Computed values

compound, space group, system, method, density of states N(E) averaged over approximately EF ± 0.4 eV [states/eV per atom]
TaNb3W3Mo, R3m, "neutral Vac_{Nb} center (next to 3 Mo, 6 Nb, 1 Ta and 4 W), simulation box of 32 atoms", r²SCAN+SOC, 0.748
cubic perovskite BaNbO3, Pm-3m, "Zr_{Nb} center, site fraction 1/8", r2SCAN meta-GGA, 0.271